Simulation summary

[Boltzmann equation in r2SCAN+U] Cs2Ni2(SeO4)3 [P213], temperature: 300 (remark: without scattering by spins): average lattice thermal conductivity at room temperature from the Boltzmann transport equation with r2SCAN+U = 1.16 W/(m·K), lowest directional κ_L at room temperature (r2SCAN+U, phonon BTE) = 1.16 W/(m·K), κ_L,max/κ_L,min at room temperature from the r²SCAN+U phonon BTE = 1.00
[TASK] HfSnC₆ [No. 186]: excess of the minimum direct energy gap over E_g (DFT, TASK functional) = 0.14 eV